H$_{3}$O⁺-promoted acid hydrolysis of the Si-Cl bond of the halogen-etched Si model cluster Si(SiH$_{3}$)$_{3}$-Cl in water, 1 additional explicit water molecule(s), etchant 1 mol/L, direct mechanism without adduct by DLPNO-CCSD(T)/CBS//B3LYP-D4 plus ωB97M-V/SMD solvation (remark: this method missed its lab check; a structure keeps a stray imaginary mode; with so few waters the separated reactants lie too high, so the etchant seems too reactive) -> G(product complex) − G(separated reactants) at 25 °C 78.2 kJ/mol
aqueous-phase scission of the Si-N linkage of the cluster Si(NHSiH$_{3}$)$_{2}$(NH$_{2}$)-NH$_{2}$ (model for Si3N4) by HO$_{2}$⁻, keeping the anion's O-O bond unbroken, explicit solvation by 3 further H2O, 1 mol dm⁻³ etchant, by an associative mechanism by ωB97M-V/SMD//B3LYP-D4 (remark: this method missed its lab check) -> G(product complex) − G(separated reactants) at 25 °C -41.1 kJ/mol
Si-Si bond-breaking attack of NH$_{2}$O⁻(aq) on the SiH(SiH$_{3}$)(OH)-SiH$_{3}$ cluster model of silicon, explicit solvation by 3 further H2O, 1 mol dm⁻³ etchant, by an associative mechanism by LC-ωPBE-D3(BJ)/SMD//B3LYP-D4 (remark: this method missed its lab check) -> G(product complex) − G(separated reactants) at 25 °C -95.1 kJ/mol
the aqueous cleavage of the Si-Ge bond of Si(OH)2-Ge on an edge of a ten-atom cage cut from silicon and capped with H, as on a (100) face, with Si elsewhere (a cluster model of SiGe) by water, 3 further explicit waters, in pure water, associative path by ωB97M-V/C-PCM//B3LYP-D4 (remark: this method missed its lab check) -> G(product complex) − G(separated reactants) at 25 °C -56.3 kJ/mol
the aqueous cleavage of the In-O bond of In(OH)2(H2O)-OIn(OH)2(H2O) (a cluster model of In2O3) by HF2⁻ with NH4⁺, 3 further explicit waters, etchant at 1 mol/L, its parts already together, a path on which the metal first binds the new group by r2SCAN-D4/SMD//B3LYP-D4 (remark: this method missed its lab check; includes the metal's uptake of water; the metal may hold too few waters; forms with a further bridge, which can be much lower, were left out) -> G(product complex) − G(separated reactants) at 25 °C -72.9 kJ/mol
aqueous-phase scission of the Si-N linkage of the cluster SiF$_{3}$-N(SiH$_{3}$)$_{2}$ (model for Si3N4) by H$_{2}$O$_{2}$, keeping the O-O bond of H$_{2}$O$_{2}$ unbroken, explicit solvation by 3 further H2O, 1 mol dm⁻³ etchant, by an associative mechanism by LC-ωPBE-D3(BJ)/SMD//B3LYP-D4 (remark: this method missed its lab check) -> G(product complex) − G(separated reactants) at 25 °C 1.4 kJ/mol
neutral Si–N hydrolysis of Si(NH$_{2}$)$_{2}$(OH)-NHSiH$_{3}$ (Si3N4 cluster model) in water, 1 additional explicit water molecule(s), neat water, associative pathway by r2SCAN-D4/SMD//B3LYP-D4 (remark: this method missed its lab check) -> G(product complex) − G(separated reactants) at 25 °C -40.6 kJ/mol
aqueous-phase H$_{3}$PO$_{4}$ attack that cleaves the Zr–O bond of the Zr-silicate model cluster ZrF$_{3}$-OSi(OH)$_{3}$, 3 added explicit waters, c(etchant) = 1 mol/L, via initial addition of the new group to the metal by LC-ωPBE-D3(BJ)/SMD//B3LYP-D4 (remark: this method missed its lab check; includes the metal's uptake of water; the metal may hold too few waters; forms with a further bridge, which can be much lower, were left out) -> G(product complex) − G(separated reactants) at 25 °C -80.4 kJ/mol
Si-Si bond-breaking attack of OH⁻(aq) on the SiH$_{2}$(SiH$_{3}$)-SiH$_{3}$ cluster model of silicon, explicit solvation by 2 further H2O, 1 mol dm⁻³ etchant, by an associative mechanism by LC-ωPBE-D3(BJ)/SMD//B3LYP-D4 (remark: this method missed its lab check) -> G(product complex) − G(separated reactants) at 25 °C -62.8 kJ/mol
Hf–O bond cleavage by F⁻ in the hafnium silicate cluster model Hf(OSiH$_{3}$)$_{2}$(OH)-OSiH$_{3}$ in aqueous solution, 3 added explicit waters, c(etchant) = 1 mol/L, via initial addition of the new group to the metal by PBE0-D3(BJ)/SMD//B3LYP-D4 (remark: this method missed its lab check; includes the metal's uptake of water; the metal may hold too few waters; forms with a further bridge, which can be much lower, were left out) -> G(product complex) − G(separated reactants) at 25 °C -36.6 kJ/mol
wet-chemical scission of the tin silicate model compound Sn(OH)$_{3}$–OSi(OH)$_{3}$ at its Sn–O bond by aqueous H$_{2}$O$_{2}$ along a pathway that conserves the O–O bond, 3 added explicit waters, c(etchant) = 1 mol/L, via initial addition of the new group to the metal by LC-ωPBE-D3(BJ)/SMD//B3LYP-D4 (remark: this method missed its lab check; includes the metal's uptake of water; the metal may hold too few waters; forms with a further bridge, which can be much lower, were left out) -> G(product complex) − G(separated reactants) at 25 °C -12.6 kJ/mol
aqueous-phase Hf–O bond breaking by H$_{3}$PO$_{4}$ in the Hf(OH)$_{3}$-OTi(OH)$_{3}$ cluster modelling doped or mixed-composition HfO$_{2}$, 3 added explicit waters, c(etchant) = 1 mol/L, via initial addition of the new group to the metal by PBE0-D3(BJ)/SMD//B3LYP-D4 (remark: this method missed its lab check; includes the metal's uptake of water; the metal may hold too few waters; forms with a further bridge, which can be much lower, were left out) -> G(product complex) − G(separated reactants) at 25 °C -73.9 kJ/mol
aqueous cleavage of the Si-Ge bond of Si(OH)2-Ge on an edge of a ten-atom cage cut from silicon and capped with H, as on a (100) face, with Si elsewhere (a cluster model of SiGe) by HF2⁻, explicit solvation by 3 further H2O, 1 mol dm⁻³ etchant, by an associative mechanism by ωB97M-V/SMD//B3LYP-D4 (remark: this method missed its lab check) -> G(product complex) − G(separated reactants) at 25 °C -74.0 kJ/mol